We ran scalar-relativistic r2SCAN on the isolated neutral Cd–Xe diatomic system (lowest-energy electronic state found) and found that its highest occupied molecular orbital energy at a separation of 0.8 Å is -2.66 eV, its highest occupied molecular orbital energy at a separation of 0.9 Å is -2.67 eV, its highest occupied molecular orbital energy at a separation of 1 Å is -2.94 eV, its highest occupied molecular orbital energy at a separation of 1.1 Å is -3.21 eV, its highest occupied molecular orbital energy at a separation of 1.2 Å is -3.36 eV and its highest occupied molecular orbital energy at a separation of 1.3 Å is -3.45 eV.

When the product complex of the gas-phase ligand exchange WOCl4 + Al(CH3)3 → WO(CH3)Cl3 + Al(CH3)2Cl (singlet) is calculated with PBE0-D3(BJ)//ωB97X-D3(BJ) (remark: not checked against measurements), the ΔH(298 K) relative to separated reactants is -139.7 kJ mol⁻¹.